Within GW (G0W0 from r2SCAN), LaCuW2O8 (P-1) is found to have a theoretical lowest direct bandgap of 2.76 eV, a bandgap calculated with spin–orbit coupling (SOC) of 2.68 eV and a theoretical lowest direct bandgap including spin-orbit interaction of 2.70 eV.
Within r2SCAN+rVV10, AgCd2GaSe2S2 (No. 8) is found to have an rms displacement of Ga along the a axis at 298 K of 0.110 Å, a r.m.s. amplitude of vibration of gallium parallel to the b axis at 298 K of 0.124 Å, a u_rms of Ga along c at 298 K of 0.123 Å, an rms displacement of Se along the a axis at 298 K of 0.138 Å, a r.m.s. amplitude of vibration of selenium parallel to the b axis at 298 K of 0.142 Å and a u_rms of Se along c at 298 K of 0.149 Å.
RbAgRhCl6 (No. 149) was studied in HSE, where its maximum absolute local magnetic moment on Ag (atomic-sphere integration) equals 0.40 μB.
Within r2SCAN+SOC, La2BiN (P4/nmm) (remark: The undoped crystal's own electrons and holes change the coefficient by 10 μV/K or more up to 10²⁰ per cm³ at 300 K, up to 10²⁰ at 600 K and up to 10²¹ at 900 K, and the second set's often at heavier doping and lower temperature too. Those values, of which some even have their sign reversed, hang on the overlap, and on giving electrons and holes the same relaxation time. r2SCAN can close a real gap) is found to have an intrinsic S at T = 300 K (DOS scattering model) of -6 μV K⁻¹.
Sr8PdGa2 (No. 12) was studied in r²SCAN, where its principal EFG component V_zz at the Pd site equals -2.41 ×10²¹ V/m², its (V_xx − V_yy)/V_zz at the Pd site equals 0.17, its magnitude of C_Q(Pd) equals 38.5 MHz, its highest-frequency Pd NQR line equals 11.5 MHz, its principal EFG component V_zz at the Ga site equals -4.83 ×10²¹ V/m² and its (V_xx − V_yy)/V_zz at the Ga site equals 0.74.
Li2CrCl4 (No. 15) was studied in r2SCAN+SOC, where its Cr orbital moment for magnetization along [1 0 0.03] equals -0.008 μB.
The Mössbauer hyperfine parameters of 197Au in LaMgAuGe2 (No. 119) was studied in r²SCAN, where its QS(Au) equals -0.39 mm/s, its principal EFG component V_zz at the Au site equals -3.68 ×10²¹ V/m² and its (V_xx − V_yy)/V_zz at the Au site equals 0.00.
Within r2SCAN+rVV10, Ba2HgPuS5 (No. 9) is found to have a nearest-neighbour bond length d(Hg–S) of 2.43 Å, a nearest-neighbour bond length d(Pu–S) of 2.63 Å and a nearest-neighbour bond length d(Ba–S) of 3.09 Å.
Within r²SCAN, MoFe2Pt (No. 119) is found to have a principal EFG component V_zz at the Mo site of 0.95 ×10²¹ V/m², a magnitude of C_Q(Mo) of 0.506 MHz, a highest-frequency Mo NQR line of 0.152 MHz, a principal EFG component V_zz at the Pt site of -7.18 ×10²¹ V/m² and a (V_xx − V_yy)/V_zz at the Pt site of 0.00.
Mg4PtAu (No. 123) was studied in r²SCAN, where its principal EFG component V_zz at the Pt site equals -1.25 ×10²¹ V/m² and its (V_xx − V_yy)/V_zz at the Pt site equals 0.00.
Within r²SCAN, Ba2Sr2Au (No. 123) is found to have a magnitude of C_Q(Au) of 119 MHz and a highest-frequency Au NQR line of 59.5 MHz.
Sr2MgPtO6 (No. 148) was studied in r²SCAN, where its Curie temperature T_C equals 104 K.